Calculated properties

Within DFT-r2SCAN, an In atom (bonded to 5 O at 2.06 to 2.29 Å) in amorphous In-Ga-Zn oxide (In:Ga:Zn = 10:1:1) (defect-free, quenched sample 1) (remark: such values missed their lab check, which had only other elements; a learned potential made the glass; the sign means little, as η is near 1) is found to have a ¹¹⁵In quadrupolar coupling constant C_Q of 181 MHz and an electric field gradient asymmetry parameter of 0.99.
fcc iridium (111) surface beneath a thin melt-quenched layer of TaN (45×10¹⁴ atoms/cm² in the layer, 2-sample average, 102 Å² lateral cell) was studied in r2SCAN + Boltzmann transport (remark: this method missed its lab check; a learned potential made the layer), where its degree of diffuse electron scattering, 1 - p (0 when purely specular) equals 0.749 and its thickness-normalized surface resistivity contribution, Δρ·t per surface, thick film equals 4.39 μΩ cm nm.
Within optB88-vdW//r2SCAN+rVV10, the reaction [C5H7O2]* + Hf(NEtMe)4 → NEtMe* + [C5H7O2]Hf(NEtMe)3* (Hf(NEtMe)4 = tetrakis(ethylmethylamido)hafnium) at a full inhibitor layer of acetylacetone (enol) (bound by Hacac + OH* → C5H7O2* + H2O; 3.3 per nm²), less one molecule per cell, on amorphous HfO$_{2}$ surface with an OH density of 6.7 nm⁻² (surface cell area 1.19 nm²) (remark: not checked against measurements; from a constrained structure, not a true saddle; one patch of a glass that a learned potential made) is found to have a ΔE$_{TS}$ (vs. separated reactants) of 1.03 eV.
Within transition-state theory on r2SCAN+rVV10, diethyl sulfide adsorbed on Mo(110) (clean surface) (surface cell area 1.12 nm²) is found to have an Arrhenius activation energy of molecular desorption at 250 °C of 2.26 eV, a log10 of the desorption prefactor of the molecularly adsorbed species in s⁻¹ at 250 °C of 17.2, a base-10 logarithm of the rate constant for desorption of the intact molecule in s⁻¹ at 150 °C of -9.8, a base-10 logarithm of the rate constant for desorption of the intact molecule in s⁻¹ at 250 °C of -4.6, a base-10 logarithm of the rate constant for desorption of the intact molecule in s⁻¹ at 350 °C of -1.1 and a base-10 logarithm of the rate constant for desorption of the intact molecule in s⁻¹ at 450 °C of 1.4.
The reaction [C6H4N3]* + MoCl5 → Cl* + [C6H4N3]MoCl4 at a full inhibitor layer of benzotriazole (bound by benzotriazole + OH* → C6H4N3* + H2O; 2.1 per nm²), less one molecule per cell, on amorphous SiO$_{2}$ surface with an OH density of 4.1 nm⁻² (surface cell area 1.45 nm²) was studied in HSE06-D3(BJ)//r2SCAN+rVV10 (remark: not checked against measurements; from a constrained structure, not a true saddle; one patch of a glass that a learned potential made; the reference layer relaxed to a lower form; the slab has a lower form), where its ΔE$_{TS}$ (vs. separated reactants) equals 0.90 eV and its surface reaction barrier starting from the adsorbed state equals 1.91 eV.
Within r2SCAN+rVV10, a 3-atom Co cluster on Si(111), with one CH3 on each top Si atom (lowest heaped or upright form) (remark: may include a change of the surface itself; an atom lies within the surface) is found to have a minimum Co–Co distance within the cluster of 2.33 Å, a nearest-neighbour distance to surface H of 1.71 Å, a Bader charge transfer from the cluster to the support (positive when the cluster loses electrons) of -0.81 e, a cluster-projected net spin moment, Hirshfeld scheme of 3.3 μ_B and an energy to detach the cluster from the support with its shape held frozen (positive if bound) of 3.40 eV.
Within DFT-r2SCAN, fluorine substituting for oxygen in amorphous InGaZnO$_{4}$ (q = +1, fluoride, d(F–In) = 2.13 Å, 2.28 Å, 2.45 Å) (remark: a learned potential made the glass) is found to have a wavenumber of the highest harmonic normal mode of the defect in a frozen host of 380 cm⁻¹ and a Bader charge of that F of -0.80 e.
C on Si's site near the interface of SiO2 on the polar faces of 4H-SiC (0.8 Å into the 4H-SiC from interface 1, the Si face, (0001), of 4H-SiC against SiO2, at a site bonded to 3 C + 1 O) was studied in HISS (remark: one site in one model; not converged with the cell's size; the same calculation in HSE06 missed its lab check), where its (0/-2) charge transition level above the VBM of 4H-SiC equals 3.45 eV.